Computed values

According to r²SCAN+rVV10, NaGeSbO₅ (space group C2/c, #15) has a κ_L along a at room temperature (BTE, r2SCAN) of 3.44 W/(m K), a κ_L along b at room temperature (r2SCAN, phonon BTE) of 2.85 W/(m K), a r2SCAN BTE lattice thermal conductivity along c at room temperature of 3.90 W/(m K), a thermal-conductivity-weighted median phonon mean free path at room temperature from r2SCAN BTE calculations of 15.7 nm, an isotopically pure average lattice thermal conductivity at room temperature (r2SCAN, BTE) of 3.57 W/(m K) and a proportion of heat-carrying phonon scattering due to four-phonon interactions in an r2SCAN BTE calculation at room temperature of 23.1 %.
According to r²SCAN+U, the BaCaCrF₇(12-1) surface (space group P2₁/c, #14) (remark: perhaps lowered by a distortion) has a surface formation energy of 0.46 J/m².
According to r²SCAN+rVV10, LiSr₃In (space group Cmcm, #63) has a formation energy from the elements of -0.25 eV/atom.
According to r²SCAN, without spin-orbit coupling, over all directions, CoAsS (space group P213) has an electron effective mass of 2.92 m0.
At the HSE06+D3 level, bismuth diselenide (space group C2/m, #12) (temperature: 300) shows a maximum directional lattice thermal conductivity κ_lat at room temperature (BTE with HSE06 force constants) of 1.60 W/(m K), an average isotopically pure lattice thermal conductivity at room temperature (BTE, HSE06) of 1.09 W/(m K), a four-phonon scattering rate normalized to the total rate for heat-carrying phonons at room temperature (BTE at the HSE06 level) of 10.0 %, a phonon mean free path at 50% cumulative lattice thermal conductivity at room temperature (BTE, HSE06) of 17.0 nm, a BTE-calculated a-axis lattice thermal conductivity κ_L at room temperature at the HSE06 level of 1.04 W/(m K) and a BTE-calculated LTC along the b axis at room temperature using HSE06 of 1.60 W/(m K).
According to r²SCAN, Fe4Co (space group I4/mmm) has a shear elastic modulus of 93 GPa and a tensile modulus of 240 GPa.
According to r²SCAN, the Mo₄N₃(121) surface (space group Imm2, #44) has a surface formation energy of 2.52 J/m².
At the Boltzmann equation in r²SCAN, with Bi's mass set to 121.8 level, Bi₂In₄S₉ (space group P-3c1, #165) (temperature: 300, mass of: Bi, mass: 121.8) shows a coherence fraction κ_C/(κ_P + κ_C) at room temperature from r2SCAN BTE calculations with one element's mass modified of 23.09 %, a relative weight of four-phonon processes in the scattering of heat-conducting phonons at room temperature after changing the mass of one atomic species (r2SCAN Boltzmann transport) of 7.2 %, a phonon mean free path at 50% cumulative lattice thermal conductivity at room temperature (BTE, r2SCAN, one element's mass changed) of 29.1 nm, a κ_L along a at room temperature (BTE, r2SCAN, one element's mass modified) of 1.78 W/(m K), a κ_l,b (300 K, BTE, r2SCAN, mass substitution on one element) of 1.78 W/(m K) and a phonon thermal conductivity in the c direction at room temperature from the BTE with r2SCAN force constants and one element assigned a different mass of 2.38 W/(m K).